Calculated properties

cadmium diarsenide (CdAs2) (space group P41212), (001) surface, 15.4 Å thin film by HSE06 hybrid DFT => surface energy 0.3 J/m2
Sc5FeZn4(110) surface (space group P4/mmm), 9.1 Å thin film by r2SCAN meta-GGA (remark: doubtful) => surface energy 1.3 J/m2